Calculated properties

Compound	Symmetry	Theory	Bulk modulus [GPa]
MgWS4	P2/c	PET-OMAD-S (machine-learned potential)	65
ordered AsSbSe0.5S0.5Te2	P2/m	rVV10	36
AlZr2Ti	I4/mmm	GGA-PBEsol	108
ordered Ba0.75Sr0.25Mg	Im-3m	PET-OMAD-S (machine-learned potential)	17